Calculated properties

Formula & Symmetry & Case & Functional & Remark & E_vac − E_CBM [eV] & measured \\
\hline
C & Fd-3m & (110) surface, 10.1 Å film, hydrogen-capped & HSE06@PBE & - & 0.80 & - \\
SnPtS2Se2 & P2/m & sheet, 1 layer & HSE06@PBE & - & 4.51 & - \\
(110)-oriented chalcopyrite GaCuSe2 surface & I-42d, no. 122 & film 7.9 angstroms in thickness & vdW-DF2 & - & 4.10 & GaCuSe2 (I-42d): electron affinity 4 eV \\
BiSbSe3 & - & sheet & revTPSS & doubtful & 5.03 & - \\
(010)-oriented Ge5Si surface & Imm2, no. 44 & 12.1 Å film with H-terminated surfaces & WC & - & 3.63 & - \\
GeBiSbTe4 & - & V_Te^0 (next to 3 Bi and 3 Ge) in a sheet, cell size N_atoms = 28 & PBE0@PBE & doubtful & 4.44 & - \\
brizziite (NaSbO3) & - & (11-20) slab, film 8.0 angstroms in thickness & optB88-vdW & - & 5.22 & - \\
(10-10)-oriented LuF3 surface & P-3m1, no. 164 & film 6.6 angstroms in thickness & PBEsol & - & 1.98 & - \\
(001)-oriented NbYO4 surface & P2/c, no. 13 & film 5.3 angstroms in thickness & PBEsol & - & 3.17 & - \\
(110)-oriented B3 AlAs surface & - & film 18.1 angstroms in thickness & r2SCAN+D3(BJ) & - & 4.29 & AlAs (F-43m): electron affinity 3.5 eV (approximate value) \\
MoWSe4 & C2/m, no. 12 & freestanding sheet, 2L & PBE+D3(BJ) & - & 3.83 & - \\
(010)-oriented Cd2MgSeTe2 surface & Cm, no. 8 & film 11.2 angstroms in thickness & PBE & - & 3.90 & - \\
GeO2 & - & (101) slab, thickness ~7 Å, Se replacing the outermost O atoms & PBE & - & 4.55 & - \\
(110)-oriented rutile-type SiO2 surface & - & film 6.0 angstroms in thickness & PBE & - & 4.14 & SiO2 (amorphous): electron affinity 0.9 eV (300 K, approximate) \\
(100)-oriented Ag2NaSbS4 surface & I-42m, no. 121 & film 6.1 angstroms in thickness & PBE+D3(BJ) & - & 3.79 & - \\
2H-SiC & P63mc & (10-10) surface, 8.0 Å film, hydrogen-capped & HSE06 & - & 1.65 & - \\
(100)-oriented orthorhombic ZrCaO3 surface & Pnma, no. 62 & film 5.8 angstroms in thickness & PBE & - & 2.09 & - \\
(110)-oriented delta-H4NBr surface & - & film 14.0 angstroms in thickness & TPSS & - & 1.54 & - \\
AgP2BiSe6 & R-3, no. 148 & freestanding sheet, 1 monolayer & LDA & doubtful & 4.53 & - \\
(11-20)-oriented MnCdSeTe surface & R3m, no. 160 & film 8.7 angstroms in thickness & PBEsol & not the ground state & 4.45 & - \\
(11-20)-oriented VGe2Sb surface & R3m, no. 160 & film 3.6 angstroms in thickness & PBEsol & - & 4.49 & - \\
sudovikovite (PtSe2) & - & freestanding sheet, 1 monolayer & rev-vdW-DF2 & - & 4.58 & - \\
(11-20)-oriented ZnSiSb2 surface & R3m, no. 160 & film 4.3 angstroms in thickness & PBEsol & - & 4.26 & - \\
TiS & P-6m2 & (11-20) surface, 6.5 Å film & BLYP & - & 3.59 & - \\